Simulation summary

* SrIn2O4 [Pnma], In on Sr's site, in the growth that favours it most: r2SCAN with HSE06 band edges (remark: further charges may be stable) formation energy with Fermi level in mid gap 0.09 eV
* potassium beryllium phosphate [Pna21, #33], Va_K defect, in the growth regime where the defect forms most readily: r2SCAN with HSE06 band edges (remark: further charges may be stable) formation energy with Fermi level in mid gap -0.68 eV
* Zn2GaO2N [Cmc21], N on O's site, in equilibrium with the phases into which the crystal would decompose: r2SCAN with HSE06 band edges formation energy with Fermi level in mid gap 2.06 eV
* Hg3Se2Cl2 [I213, #199], Cl_i defect, in the growth regime where the defect forms most readily: r2SCAN+rVV10 with HSE06 band edges formation energy with Fermi level in mid gap 1.28 eV